PET-OMat-S (machine-learned potential) gives Si2CGe (P3m1, #156) (under biaxial strain of -0.5% in the (0001) plane) an energy relative to the unstrained cell of 0.335 meV/atom and a mean in-plane stress, positive in tension of -0.682 GPa.